| crystal | case | functional | remark | result |
|---|---|---|---|---|
| IrAl(110) (CsCl-type) / TaN(111) (rock-salt, 7 atomic layers, N-terminated) / IrAl(110) (CsCl-type) stack | bottom-to-top order, 8:12:8 commensurate interface supercell (surface cells per layer), max. strain 3.2%, layer-to-layer twist of close-packed rows 7°, then 7° | DFT-PBEsol | the same calculation in r2SCAN missed its lab check; an idealized interface; a layer is distorted or partly rebuilt; this functional has a lower form; counted to the lower form of the bare face | work of adhesion between the lower IrAl and the TaN 0.96 J m⁻²; work of adhesion, TaN and upper IrAl 0.76 J m⁻² |
| the C11b WSi2(110) / 7 atomic planes of N-terminated rock-salt TaN(111) / C11b WSi2(110) junction | listed from the bottom up, matched at 3:7:3 surface cells, strained by up to 3.4%, each crystal's close-packed rows turned from the last one's by 19° then 19° | DFT-PBEsol | the same calculation in r2SCAN missed its lab check; an idealized interface; a lower structure may exist; a layer is distorted or partly rebuilt; counted to the lower form of the bare face | work of adhesion between the lower WSi₂ and the TaN 2.21 J m⁻²; work of adhesion, TaN and upper WSi₂ 1.74 J m⁻² |
| Rh2Si-terminated MnP-type RhSi(101) / 7 atomic planes of N-terminated rock-salt TiN(111) / Rh2Si-terminated MnP-type RhSi(101) junction | lowest layer named first, shared in-plane supercell holding 4:14:4 surface cells, peak strain 3.8%, angle between close-packed rows across the lower interface 8°, across the upper 8°, metal on both sides oriented alike | DFT-PBEsol | the same calculation in r2SCAN missed its lab check; an idealized interface; a lower structure may exist | work of adhesion between the lower RhSi and the TiN 2.35 J m⁻² |
| D022 Al3Ti(112) / 7 atomic planes of N-terminated rock-salt TiN(111) / D022 Al3Ti(112) junction | lowest layer named first, shared in-plane supercell holding 3:10:3 surface cells, peak strain 2.9%, angle between close-packed rows across the lower interface 28°, across the upper 28°, metal on both sides oriented alike | DFT-r2SCAN | this method missed its lab check; an idealized interface; it has moments that may be an artifact; a lower structure may exist | work of adhesion, TiN and upper Al₃Ti 3.48 J m⁻² |